{"compound": "Mn-segregated Ir(111)/Ti(0001) coincidence interface", "system": "most favourable solute site, one atom per 1.02 nm² of interface, 16:13 surface-cell matching, twisted by 13.9°, Ti lattice strained 2.7% and 2.7%", "method": "DFT (r2SCAN)", "remark": "an idealized interface, with no sites tried inside the Ti; the interface's composition is only metastable; a lower structure may exist", "minimum Mn-Ir distance from the solute [Å]": 2.66, "net atomic charge of the Mn solute (Bader) [e]": 0.99, "Hirshfeld spin moment of the Mn solute [μB]": 3.45, "Voronoi atomic volume of segregated Mn [Å3]": 14.0}